We ran PET-OMat-S (machine-learned potential) on Pt₃Rh₂CuAl₆ in Cmmm (remark: without LO-TO splitting) and found that its highest zone-center phonon is 364 cm⁻¹.